GGA-PBEsol run on orthorhombic Eu2GeAs2 (Cmc21) finished: ρ_calc = 7.277 g/cc, avg. NN distance r_NN = 2.713 angstrom, lattice parameter a = 4.041 angstrom, unit-cell edge length b = 18.98 angstrom, cell length c = 6.264 angstrom, average distance from Eu to its 6 nearest neighbors = 3.059 angstrom
r²SCAN run on monoclinic V5MoRu2C2N2 (C2) finished: ρ_calc = 7.704 g/cc, avg. NN distance r_NN = 2.019 angstrom, lattice parameter a = 5.797 angstrom, unit-cell edge length b = 7.758 angstrom, cell length c = 5.798 angstrom, conventional unit-cell parameter β = 90.27 °
HSE run on trigonal Li2SiF6 (P321) finished: ρ_calc = 2.900 g/cc, avg. NN distance r_NN = 1.752 angstrom, lattice parameter a = 8.226 angstrom, cell length c = 4.572 angstrom, average distance from Si to its 6 nearest neighbors = 1.691 angstrom; vs measured: density 2.8 g/cm³ (hexagonal), a = 8.22, c = 4.56 Å (hexagonal)
r²SCAN run on orthorhombic CaAgCu2Ni2 (Imm2) finished: ρ_calc = 7.591 g/cc, avg. NN distance r_NN = 2.607 angstrom, average distance from Cu to its 6 nearest neighbors = 2.479 angstrom, average distance from Ni to its 6 nearest neighbors = 2.473 angstrom
HSE run on CsRb3Sr4Sb4 (I4mm) finished: ρ_calc = 3.632 g/cc, avg. NN distance r_NN = 3.451 angstrom, lattice parameter a = 8.045 angstrom, cell length c = 17.34 angstrom, nearest-neighbor distance averaged over Rb atoms = 3.704 angstrom, nearest-neighbor distance averaged over Cs atoms = 3.757 angstrom
r²SCAN run on Fe2Co5PtNi4 (P-1) finished: ρ_calc = 10.21 g/cc, avg. NN distance r_NN = 2.456 angstrom, lattice parameter a = 5.027 angstrom, unit-cell edge length b = 5.583 angstrom, cell length c = 5.665 angstrom, average distance from Pt to its 12 nearest neighbors = 2.546 angstrom
r²SCAN run on tetragonal Zr8Pt2In3Ga3 (I4/mmm) finished: ρ_calc = 8.769 g/cc, lattice parameter a = 4.365 angstrom, cell length c = 33.26 angstrom, average distance from In to its 12 nearest neighbors = 3.066 angstrom, average distance from Ga to its 12 nearest neighbors = 3.066 angstrom
HSE run on monoclinic Ba2GeO4 (P21/m) finished: ρ_calc = 5.362 g/cc, avg. NN distance r_NN = 2.016 angstrom, lattice parameter a = 5.930 angstrom, unit-cell edge length b = 6.095 angstrom, cell length c = 7.483 angstrom, conventional unit-cell parameter β = 109.6 °; vs measured: Ba2GeO4 (orthorhombic, Pnma): density 5.71 g/cm³
r²SCAN run on Ga2Mg3Bi3 (Fmmm) finished: ρ_calc = 7.027 g/cc, avg. NN distance r_NN = 3.132 angstrom, lattice parameter a = 8.569 angstrom, unit-cell edge length b = 9.137 angstrom, cell length c = 10.13 angstrom, average distance from Bi to its 12 nearest neighbors = 3.287 angstrom
GGA-PBEsol run on orthorhombic RbKZnSi (Amm2) finished: ρ_calc = 2.881 g/cc, avg. NN distance r_NN = 2.955 angstrom, lattice parameter a = 6.128 angstrom, unit-cell edge length b = 10.57 angstrom, cell length c = 7.761 angstrom, average distance from Si to its 2 nearest neighbors = 2.355 angstrom
r²SCAN run on Ag3Hg2In3Se8 (P-4) finished: ρ_calc = 6.210 g/cc, avg. NN distance r_NN = 2.626 angstrom, lattice parameter a = 6.156 angstrom, cell length c = 12.00 angstrom, average distance from Se to its 4 nearest neighbors = 2.644 angstrom
r²SCAN run on rhombohedral Rh4Pd3PtO8 (R-3m) finished: ρ_calc = 9.086 g/cc, avg. NN distance r_NN = 2.006 angstrom, lattice parameter a = 6.063 angstrom, cell length c = 18.15 angstrom, average distance from Pd to its 2 nearest neighbors = 2.000 angstrom, average distance from Pt to its 2 nearest neighbors = 1.992 angstrom
r²SCAN run on Nb2Mo2Co3 (P3m1) finished: ρ_calc = 9.571 g/cc, avg. NN distance r_NN = 2.481 angstrom, lattice parameter a = 4.815 angstrom, cell length c = 4.792 angstrom, average distance from Mo to its 14 nearest neighbors = 2.822 angstrom, average distance from Nb to its 14 nearest neighbors = 2.832 angstrom
HSE run on monoclinic AgCdGaTe2Se (Cc) finished: ρ_calc = 5.699 g/cc, avg. NN distance r_NN = 2.578 angstrom, lattice parameter a = 7.728 angstrom, unit-cell edge length b = 13.10 angstrom, cell length c = 7.701 angstrom, conventional unit-cell parameter β = 111.1 °
r²SCAN run on orthorhombic InBi3S2SeTe3 (Imm2) finished: ρ_calc = 7.152 g/cc, avg. NN distance r_NN = 2.900 angstrom, lattice parameter a = 4.165 angstrom, unit-cell edge length b = 6.089 angstrom, cell length c = 23.21 angstrom, average distance from In to its 6 nearest neighbors = 2.934 angstrom
r²SCAN run on orthorhombic Hf3SiO8 (Immm) finished: ρ_calc = 8.551 g/cc, avg. NN distance r_NN = 1.908 angstrom, lattice parameter a = 6.175 angstrom, unit-cell edge length b = 6.563 angstrom, cell length c = 6.627 angstrom, average distance from Hf to its 6 nearest neighbors = 2.070 angstrom